Computed values

formula  symmetry  functional  density of states within about 0.4 eV of the Fermi energy [states/eV per atom]  G_VRH [GPa]  polycrystalline Young's modulus (Hill) [GPa]  second-order elastic constant C11 [GPa]  second-order elastic constant C12 [GPa]  second-order elastic constant C13 [GPa]
ZrNi6Si4  P-6m2  DFT-PBEsol  0.499  87.06  228.9  307.1  160.5  147.3